Computed values

Crystal, Space group, Case, Theory, Remark, Result
ordered Hf0.5Zr0.5O2, Pc, "H interstitial adjacent to a La-on-Zr substitution (H_{i}–La_{Zr}), polar orthorhombic phase, Hf and Zr in alternate (001) planes, charge 0, atom: O with 1 H at 0.97 Å, 1 Zr at 2.13 Å, 1 Hf at 2.24 Å and 1 La at 2.47 Å, 1.0 Å from the defect", r2SCAN, -, ground-state Bader charge of O -1.34 e; Bader charge difference Δq of O (defective minus pristine crystal) -0.02 e
V_O in a-In-Ga-Zn-O (In:Ga:Zn = 1:4:1), -, 174-atom sample no. 6, HSE06 (relaxed in HSE06) + transition-state theory with r²SCAN prefactors, a learned potential made the glass; not checked against measurements; corrected for the glass's own relaxation, "log D_0 (base 10, D_0 in cm²/s) from the Arrhenius relation D = D_0 exp(-E_a/kT), q = +2, 100 to 400 °C -1.0"
Si, -, "Cr interstitial adjacent to Ga on a lattice site (Cr_{i}–Ga_{Si}), charge 0, spin 5/2, about C3v symmetry", r²SCAN on HSE06 geometries, -, total chromium spin population 3.74 electrons; total gallium spin population 0.07 electrons; total silicon spin population 1.19 electrons
protolytic elimination of C2H6 from Ga(C2H5)2(CH3O) + CH3OH to form Ga(C2H5)(CH3O)2 in the gas phase, -, -, CCSD(T)//ωB97X-D3(BJ), -, H(products) − H(reactants) at 298 K -77.9 kJ/mol